formula; symmetry; case; method; remark; result
willemite-II Si₃N₄; -; C-for-N substitution (C_N), 6.25% C-doped; r2SCAN meta-GGA; -; "total spin moment per cell 1 μB; highest spin moment of any atom 0.385 μB"
TiLi₄O₄; Cmcm; neutral vacant Ti site (Va_Ti), 36 atoms/cell; DFT (PBE); -; "total spin moment per cell 4 μB; highest spin moment of any atom 0.687 μB"
LiHS; Pmc2₁; Mn-for-Li substitution (Mn_Li), 12.5% Mn-doped; DFT (PBEsol); -; "total spin moment per cell 4 μB; highest spin moment of any atom 3.457 μB"
ordered AlP₀.₄As₀.₆; R3m; neutral vacant P site (Va_P) (site 1 of 2), 40 atoms/cell; r2SCAN meta-GGA; doubtful: the moment doesn't fit the electron count, so bands are partly filled on this k-mesh; "total spin moment per cell 0.778 μB; highest spin moment of any atom 0.054 μB"
ordered Ga₀.₅Al₀.₅P; R3m; neutral Al-on-P antisite (Al_P) (next to 1 Al and 3 Ga), 28 atoms/cell; DFT (PBE); doubtful: the moment doesn't fit the electron count, so bands are partly filled on this k-mesh; "total spin moment per cell 1.839 μB; highest spin moment of any atom 0.131 μB"
ordered WSe₁.₂₅S₀.₇₅; Cm; Bi-for-Se substitution (Bi_Se) (site 3 of 5), substituted fraction x = 1/10; r2SCAN+rVV10; doubtful: the moment doesn't fit the electron count, so bands are partly filled on this k-mesh; "total spin moment per cell 0.825 μB; highest spin moment of any atom 0.099 μB"
dolomite-type CdMgC₂O₆; -; Li-for-Mg substitution (Li_Mg), substituted fraction x = 1/4; r2SCAN meta-GGA; -; "total spin moment per cell 0.998 μB; highest spin moment of any atom 0.060 μB"
fcc Co; -; Sn at a substitutional site (Sn_Co), substituted fraction x = 1/27; WC; doubtful; total spin moment per cell 41.18 μB